Zn2SrF6(010) slab (C2/m), Zn2SrF6 termination above Zn2SrF6 by r2SCAN meta-GGA => outer atoms move out from slab middle (Sr) -0.18 Å, outer atoms move out from slab middle (Zn) -0.08 Å
Fe5O7(201) slab (C2/m), O termination above FeO and, on the other side, FeO termination above Fe by r2SCAN meta-GGA => mean surface energy 1.44 J/m², mean tensile surface stress averaged over directions -2.0 N/m
CoLaC2(001) slab (Cc), half a plane of La termination above Co by r2SCAN meta-GGA => work function 1.99 eV
CoTiP (Pnma), neutral vacant Ti site, Ti-rich limit by r2SCAN meta-GGA => formation energy 3.47 eV